Simulation summary

compound  space group  functional  electrons outside the atoms per formula unit
Bi2Ca5As  Pnma, orthorhombic  r2SCAN+rVV10  0.33